Computed values

- bare TiN(100), full inhibitor layer of benzoic acid (bound by PhCOOH → C7H5O2* + ½ H2), 1.78 nm² cell, 5.6 molecules per nm²: r2SCAN+rVV10 (remark: its electronic state is in doubt) E_vac − EF 2.56 eV